First-principles data

the reaction NHNH* → 2 NH* on Ni(111) by r²SCAN+rVV10//rev-vdW-DF2 (remark: the same calculation in rev-vdW-DF2 missed its lab check) → reaction barrier measured from the adsorbed reactant 0.51 eV, ETS − E(gas-phase reactant) -1.77 eV
α-cristobalite SiO2(101) slab terminated by 4.9 single Si–OH groups per nm² of surface, etch step (*O)Si(CH3)3 + HF(g) → *OH + SiF(CH3)3(g) (HF breaking the last Si-O back bond), computational cell spanning 1.63 nm² in the surface plane by RPBE//r²SCAN+rVV10 (remark: r2SCAN+rVV10 missed its lab check on barriers; a lower path may exist) → activation barrier relative to the adsorbed reactants 1.42 eV, energy of the transition state with respect to the infinitely separated reactants 1.14 eV, reverse barrier from the adsorbed products 1.60 eV
gas-phase ligand exchange Cu(Me-amd) + Zn(C2H5)2 → Cu(C2H5) + Zn(Me-amd)(C2H5), Me-amd: N,N'-dimethylacetamidinate by ωB97X-D3(BJ) → ΔSr(T = 298 K, P = 1 bar) -7.7 J/(mol K), ΣZPE(products) − ΣZPE(reactants) 0.3 kJ/mol
Mg+Nb co-substituted GaN in the zinc blende structure (cation site fractions: Mg 8.33%, Nb 4.17%), σ = 0, single SQS configuration, Ga42Mg4Nb2N48 by HSE06 on r²SCAN+rVV10 geometries (remark: not checked against measurements) → ΔEv relative to wurtzite (anion alignment) 0.37 eV, conduction band minimum relative to that of the wurtzite phase, anion-aligned -0.27 eV
pristine p(2×2)-reconstructed Si(100) with buckled dimers, Si atom (bonded to H and 3 N) of intact adsorbed SiH(NMe2)3, θ = 0.85 nm⁻² by r²SCAN+rVV10 (remark: at best metastable, as a reacted form is lower) → r(Si-H) 1.46 angstrom, smallest bonded Si–N distance 1.70 angstrom, distance from Si to its farthest bonded N neighbor 1.84 angstrom, vertical distance above the highest heavy atom of the adsorbate-free surface 2.1 angstrom
H occupying a lattice O site in a metal/oxide/metal stack of monoclinic HfO2(010) with W(110) contacts and a surplus of 5.6 O atoms per nm², mixed Hf/W site (2 Hf, 2 W), 1.8 Å from the electrode's outermost plane at interface 1, 9.4×10¹³ cm⁻² by r²SCAN (remark: one site in one model; includes a wider rearrangement of the stack; another form of the defect shifts it differently; only its sign was checked against measurements) → change in electron barrier height, ΔΦB,n (positive = higher EWF) 0.28 eV
YSi2 in P6/mmm, r2SCAN lattice parameters and atomic positions by HSE06 + Boltzmann transport with a constant mean free path (remark: not checked against measurements; the lattice has imaginary phonons at 295 K in one or more functionals) → orbital MR (B ⊥ I, Bλ = 100 T nm, three-axis average) 1.2 %, orbital MR (B ⊥ I, Bλ = 1000 T nm, three-axis average) 34 %, longitudinal orbital MR ratio [ρ(B) − ρ(0)]/ρ(0) at Bℓ = 100 T nm, three-axis mean 0.86 %, longitudinal orbital MR ratio [ρ(B) − ρ(0)]/ρ(0) at Bℓ = 1000 T nm, three-axis mean 19 %
Zn⁺ + SiH3 dissociation channel of gaseous Zn(SiH3)⁺ by ωB97M-V//ωB97X-D3(BJ) (remark: not checked against measurements) → ΔE_diss(0 K) 3.26 eV
monoclinic HfO2 in P21/c, Al on Hf's site next to interstitial F, charge -1, spin 1/2, about C1 symmetry, nucleus: Hf with 7 O at 2.06 to 2.36 Å and 1 F at 2.20 Å, 2.24 Å from the atom with the most spin by r²SCAN on HSE06 geometries (remark: this charge is never the stable one) → spin-up minus spin-down electron count in the atom's Voronoi cell -0.003 electrons
CoSi(100) slab with one B atom substituted at the Si site 4.4 Å below its Co/Si-terminated surface by rev-vdW-DF2 → B z-coordinate relative to the top atoms of the clean slab (positive towards vacuum) -4.43 angstrom, off-center displacement of B 0.11 angstrom, minimum B–Co interatomic distance 2.17 angstrom, Bader effective charge of B -0.14 e, Δr_max (host atoms) 0.17 angstrom
PF3(a) → PF2(a) + F(a) on the Si-terminated (112) face of the tetragonal polymorph of MoSi2 by harmonic transition-state theory on RPBE//rev-vdW-DF2 (remark: the reactant is unbound in this method, so this means little) → base-10 logarithm of the forward reaction rate constant in s⁻¹ at 200 °C 12.2, base-10 logarithm of the forward reaction rate constant in s⁻¹ at 300 °C 12.2, base-10 logarithm of the forward reaction rate constant in s⁻¹ at 400 °C 12.3
gaseous Pd(PF3)2 by PBE0-D3(BJ) → electric dipole moment 1.10 D, ε_HOMO -7.28 eV, computed ΔE_HOMO-LUMO 5.36 eV, ZPE correction to the electronic energy 53.0 kJ/mol, standard-state entropy at 298 K 457 J/(mol K), harmonic ν̃ of the most intense IR band 859 cm⁻¹
adsorbed ClF3 on a bare α-Al2O3 (0001) surface, molecular adsorbate, areal density 0.73 nm⁻² by r²SCAN+rVV10 (remark: at best metastable, as a reacted form is lower in r2SCAN+rVV10) → shortest bond from adsorbate F to surface Al 1.83 angstrom, largest Δd(Cl-F) on adsorption 0.231 angstrom
the reaction HCN* → CN* + H* on Si-terminated Mo5Si3(110) by harmonic transition-state theory on optB88-vdW//rev-vdW-DF2 (remark: the same calculation in rev-vdW-DF2 missed its lab check on barriers; a much lower path may exist) → base-10 logarithm of the forward reaction rate constant in s⁻¹ at 200 °C 3.8, base-10 logarithm of the forward reaction rate constant in s⁻¹ at 300 °C 5.6, base-10 logarithm of the forward reaction rate constant in s⁻¹ at 400 °C 6.8, log₁₀(k_−1/s⁻¹), reverse step, per site with θ = 1 for each reacting adsorbate, T = 300 °C 1.9, reactive sticking coefficient at 300 °C (log10) 0.0
Sn(NMe2)4 adsorbed on bare Ge(100), with buckled dimers (p(2×2)), molecular adsorbate, areal density 0.78 nm⁻² by RPBE-D3//r²SCAN+rVV10 (remark: the same calculation in r2SCAN+rVV10 missed its lab check; at best metastable, as a reacted form is lower in r2SCAN+rVV10) → adsorption energy (negative if bound) -1.81 eV
reaction SiN(CH3)2* → N(CH3)2* + Si* on Si-terminated tetragonal WSi2(112) by r²SCAN+rVV10//rev-vdW-DF2 (remark: the same calculation in rev-vdW-DF2 missed its lab check; no saddle, as the path falls straight to the products; the top lies below the separated reactants or products) → ΔE_max of the proposed path vs. adsorbed reactant -0.13 eV